{"compound": "amorphous InGaZnO4 with a low mass density of 4.75 g cm⁻³", "system": "Zn atom (bonded to 4 O at 1.88 to 2.06 Å), melt-quench model no. 8, without defects", "method": "HSE06 on r²SCAN geometries", "remark": "such values missed their lab check; a learned potential made the glass", "quadrupole coupling C_Q of ⁶⁷Zn [MHz]": 29.2}